Simulation summary

Calculations on Re segregated at the Σ5 (310)[001] symmetric tilt grain boundary in bcc W (energetically preferred site, 0.79 nm² of boundary area per solute atom) with r²SCAN yield a distance between the rhenium solute and its closest tungsten neighbor of 2.55 Å, a net Bader charge of the Re solute of -0.64 e and a Voronoi volume V$_V$ of solute Re of 16.6 Å³.